Calculated properties

Formula, Space group, System, Method, Surface energy of the lowest termination of (001) at the Si-rich limit [J/m²]
Ir3Si, I4/mcm, "face: (0 0 1), rich: Si", DFT (r2SCAN), 2.59